Calculations on a H interstitial defect (H_i) in beta-tantalum oxynitride with r²SCAN with HSE06 band edges yield a (+/-) defect level above the top of the valence band of 2.80 eV and a (+/-) defect level below the bottom of the conduction band of 0.32 eV.